SnLaRbBr$_6$ (P312) was studied in r²SCAN+SOC, where its ΔE$_f$ equals -1.85 eV per atom.